Simulation summary

With ωB97M-V/SMD//B3LYP-D4 with no outer waters, we obtain for aqueous [Zn(C2H3N4)(H2O)5]⁺ (octahedral, singlet, ligand bound by 1 ring N; ligand, in any protonation state: 3-amino-1,2,4-triazole) a Wiberg bond order from Zn to the ligand's ring N of 0.19, a lowest Wiberg bond order from Zn to water of 0.09 and a highest Wiberg bond order from Zn to water of 0.12.